At the r²SCAN+rVV10 on rescaled r²SCAN geometries level, oxygen in an interstitial position in NiSi2 [Fm-3m] (P_H2O = P_H2 = 1 bar, solid solution only, compounds not considered) (remark: not checked against measurements) shows a log₁₀ solubility of O (O/host atomic ratio) at 100 °C of -18.3, a log₁₀ solubility of O (O/host atomic ratio) at 400 °C of -10.8 and a log₁₀ solubility of O (O/host atomic ratio) at 800 °C of -7.2.